Calculated properties

Within r²SCAN+rVV10//rev-vdW-DF2, BH₂N(CH₃)₂* dissociation to BHN(CH₃)₂* + H* at the (321) surface of molybdenum (remark: not checked against measurements) is found to have a surface reaction energy ΔE, each adsorbate in its own cell of -0.55 eV.
the reaction Ta(CH3OH)N* → TaN* + CH3OH* on N-terminated ε-TaN(10-11) was studied in optB88-vdW//rev-vdW-DF2 (remark: this method puts whole depositions too far uphill), where its surface reaction energy ΔE, each adsorbate in its own cell equals -0.11 eV.
the reaction Rh(Cp)* + O* → Rh(cyclo[CCHCHCHCH])* + OH* on Rh(111) was studied in RPBE//rev-vdW-DF2 (remark: this method puts whole depositions too far uphill), where its surface reaction energy ΔE, each adsorbate in its own cell equals 0.95 eV.
The reaction [CHO2]* + HfCp(NMe2)3 → NMe2* + [CHO2]Hf(C5H5)(NMe2)2 (HfCp(NMe2)3 = (cyclopentadienyl)tris(dimethylamido)hafnium) at a full inhibitor layer of HCOOH (bound by HCOOH + OH* → CHO2* + H2O; 4.1 per nm²), less one molecule per cell, on amorphous SiO₂ surface with an OH density of 4.1 nm⁻² (in-plane cell area 1.45 nm²) was studied in r²SCAN+rVV10 (remark: not checked against measurements; one patch of a glass that a learned potential made; the slab has a lower form), where its adsorbed-product state energy with respect to the isolated reactants equals -0.81 eV.
Within HSE06-D3(BJ)//r²SCAN+rVV10, the etch step (*Ge)(*Si)SiF2 → the surface without it + SiF2(g) (SiF2 leaving; once the site has reacted with 1 F2; Ge in place of one of the site's Si neighbours) on Si(100) 2×1 with both atoms of every dimer bearing one F (1.18 nm² slab cell) (remark: not checked against measurements) is found to have a surface reaction energy before product desorption of 2.69 eV.
The reaction SiMe3(NMe2) → SiMe3* + NMe2* (SiMe3(NMe2) = (dimethylamino)trimethylsilane) on F-terminated amorphous Al₂O₃ (7.2 F nm⁻²) (in-plane cell area 1.11 nm²) was studied in r²SCAN+rVV10 (remark: not checked against measurements; a product has no bond to the surface, and might desorb; one patch of a glass that a learned potential made; the slab has a lower form), where its adsorbed-product state energy with respect to the isolated reactants equals -0.90 eV.
Within RPBE//rev-vdW-DF2, the reaction cyclo[CH2CH2CH2CHCHCH]* → chd* + H* on Mo/N-terminated β-Mo2N(001) (chd: 1,3-cyclohexadiene) (remark: not checked against measurements) is found to have a surface reaction energy ΔE, each adsorbate in its own cell of -0.23 eV.
Within RPBE//rev-vdW-DF2, the SiHCl₃(a) → SiCl₃(a) + H(a) step on the C49-TiSi₂(021) slab terminated by Si (bulk cell with a < c < b) (remark: not checked against measurements) is found to have a surface reaction energy ΔE, each adsorbate in its own cell of -0.47 eV.
CH₃CHCHC* → CH₂CHCHC* + H* on N/Ti-terminated TiN(100) was studied in rev-vdW-DF2 (remark: not checked against measurements), where its surface reaction energy ΔE, each adsorbate in its own cell equals 0.66 eV.
Within r²SCAN+rVV10, the etch step ClF3(g) → ClF (near the surface, with no covalent bond to it) + F (on 1 Hf) + F (on 1 O) (ClF3 breaking its Cl-F bond) on clean a-HfO₂ (1.19 nm² slab cell) (remark: not checked against measurements; one patch of a glass that a learned potential made) is found to have a product energy with respect to the separated reactants of -2.34 eV.
the Al(CH₃)₂* + CuI* → Al(CH₃)₂I* + Cu* step on the (001) surface of θ-CuAl₂ with Al termination was studied in r²SCAN+rVV10//rev-vdW-DF2 (remark: this method puts whole depositions too far uphill; the surface itself rearranges), where its surface reaction energy ΔE, each adsorbate in its own cell equals -0.04 eV.
Within rev-vdW-DF2 on r²SCAN+rVV10 geometries, the reaction Si-O + H2O → Si-OH + H-O of one molecule with one Si-O bond in La₂Si₂O₇ glass (single typical site, bond length 1.64 Å, target Si coordination: 4 O, leaving O coordination: 1 Si and 2 La, angles to the bond at O: 95°, 118°) (remark: the same calculation in r2SCAN+rVV10 missed its lab check on reaction energies; a learned potential made the glass; other bonds change too; the search is unsure in glasses with a metal) is found to have a net reaction energy E_rxn (reference: molecule in vacuum and empty glass matrix, negative values favorable) of 0.16 eV.
Within rev-vdW-DF2, the reaction BH* → B* + H* on Ni(111) (remark: not checked against measurements) is found to have a surface reaction energy ΔE, each adsorbate in its own cell of 0.35 eV.
the reaction MeCpH* → (MeCp)* + H* on Ir(211) (MeCpH: 1-methylcyclopentadiene) was studied in rev-vdW-DF2 (remark: not checked against measurements), where its surface reaction energy ΔE, each adsorbate in its own cell equals -0.31 eV.
Within RPBE//rev-vdW-DF2, the reaction SiCl3F* → SiCl2F* + Cl* on Si-terminated NiSi2(111) (remark: not checked against measurements) is found to have a surface reaction energy ΔE, each adsorbate in its own cell of -0.76 eV.
The reaction O-H* + Ru(EtCp)(NC4H4) → O-Ru(NC4H4)* + EtCpH (Ru(EtCp)(NC4H4) = (ethylcyclopentadienyl)(pyrrolyl)ruthenium) on amorphous TiO₂ surface with an OH density of 4.1 nm⁻² (in-plane cell area 1.46 nm²) was studied in HSE06-D3(BJ)//r²SCAN+rVV10 (remark: not checked against measurements; one patch of a glass that a learned potential made; other bonds change too), where its reaction energy between isolated reactants and isolated products equals 3.28 eV and its E_des of the gaseous product equals 3.22 eV.
Within optB88-vdW//rev-vdW-DF2, CH₃CH* dissociation to CH₃C* + H* at the (110) surface of tungsten (remark: not checked against measurements) is found to have a surface reaction energy ΔE, each adsorbate in its own cell of -0.95 eV.
the elementary step SiCl₂CH₃* → SiClCH₃* + Cl* on the Ru/Si-terminated (110) surface of RuSi in the CsCl structure type was studied in r²SCAN+rVV10//rev-vdW-DF2 (remark: not checked against measurements), where its surface reaction energy ΔE, each adsorbate in its own cell equals 0.57 eV.
Within rev-vdW-DF2, SiH₂F₂* → SiH₂F* + F* on Co/Si-terminated CoSi(100) (remark: not checked against measurements) is found to have a surface reaction energy ΔE, each adsorbate in its own cell of 0.13 eV.
Within RPBE//rev-vdW-DF2, the reaction CH3CH2CH2CH3* → CH3CH2CH2CH2* + H* on Al-terminated γ-TiAl(110) (remark: not checked against measurements) is found to have a surface reaction energy ΔE, each adsorbate in its own cell of 0.47 eV.
Within RPBE//rev-vdW-DF2, SiHCl* -> SiH* + Cl* on IrSi(011) with Si termination, in the b < a < c setting (remark: not checked against measurements) is found to have a surface reaction energy ΔE, each adsorbate in its own cell of -0.16 eV.
breakdown of Ir(CH₂CHCH₂)₂(CH₂CHCH) already adsorbed on Al/Ir-terminated IrAl(110) into Ir(CH₂CHCH₂)₂* and CH₂CHCH* was studied in rev-vdW-DF2 (remark: this method puts whole depositions too far uphill; a bond is so stretched that an adsorbate may be little more than its pieces), where its surface reaction energy ΔE, each adsorbate in its own cell equals 0.11 eV.
Within r²SCAN+rVV10//rev-vdW-DF2, the reaction Ni(tmeda)* → Ni* + tmeda* on Al/Ni-terminated NiAl(110) (tmeda: tetramethylethylenediamine) (remark: this method puts whole depositions too far uphill) is found to have a surface reaction energy ΔE, each adsorbate in its own cell of 0.74 eV.
Within r²SCAN+rVV10//rev-vdW-DF2, the reaction Co(EtCp)2* + O* → Co(cyclo[C(CHCH3)CHCHCHCH])(EtCp)* + OH* on Co(0001) (remark: this method puts whole depositions too far uphill; its magnetic state may differ from rev-vdW-DF2's) is found to have a surface reaction energy ΔE, each adsorbate in its own cell of -0.95 eV.
the reaction Al(Me-amd)(CH3)2* → Al(Me-amd)(CH3)* + CH3* on Ru(0001) (Me-amd: N,N'-dimethylacetamidinate) was studied in optB88-vdW//rev-vdW-DF2 (remark: this method puts whole depositions too far uphill; a bond is so stretched that an adsorbate may be little more than its pieces), where its surface reaction energy ΔE, each adsorbate in its own cell equals -0.54 eV.
Within r²SCAN+rVV10//rev-vdW-DF2, MoF₂* + H* → MoF* + HF* on Si-terminated tetragonal MoSi₂(112) (remark: this method puts whole depositions too far uphill; the surface itself rearranges) is found to have a surface reaction energy ΔE, each adsorbate in its own cell of -0.16 eV.
Within rev-vdW-DF2, the surface reaction Nb(CO)₄_ads → Nb(CO)₃_ads + CO_ads on NbSi₂(101̄2), Si termination (remark: this method puts whole depositions too far uphill; the surface itself rearranges) is found to have a surface reaction energy ΔE, each adsorbate in its own cell of -0.34 eV.
Within rev-vdW-DF2//r²SCAN+rVV10, the reaction SiH2(g) → SiH2* (addition to dangling bonds; the Si atom bridges the two sites) at an atom of a step's edge and the lower terrace's nearest (bare C and bare Si) on stepped 4H-SiC(0001) surface with bilayer steps, H-terminated except at the reaction site (in-plane supercell area 2.62 nm²) (remark: not checked against measurements; a structure isn't fully relaxed) is found to have an E_rxn (product vs. separated reactants) of -5.17 eV.
Within rev-vdW-DF2, the CH₂CHCH₂O + O → CH₂CHCHO + OH reaction with all species adsorbed on Cu(111) (remark: not checked against measurements) is found to have a surface reaction energy ΔE, each adsorbate in its own cell of -0.39 eV.
Within r²SCAN+rVV10//rev-vdW-DF2, SiClOCH(CH₂N(CH₃)₂)(CH₃)* + Cl* formation from SiCl₂OCH(CH₂N(CH₃)₂)(CH₃)* on (111)-oriented, Ni/Si-terminated NiSi (remark: not checked against measurements) is found to have a surface reaction energy ΔE, each adsorbate in its own cell of -0.72 eV.
Within rev-vdW-DF2, cleavage of chlorine from surface-bound AlCl₄, with AlCl₃ and Cl both staying adsorbed, on RuAl(100) terminated by aluminum (remark: this method puts whole depositions too far uphill) is found to have a surface reaction energy ΔE, each adsorbate in its own cell of 0.04 eV.
Within rev-vdW-DF2, the reaction AlF2I* → AlFI* + F* on Al-terminated Al3Ta(110) (remark: this method puts whole depositions too far uphill) is found to have a surface reaction energy ΔE, each adsorbate in its own cell of 0.77 eV.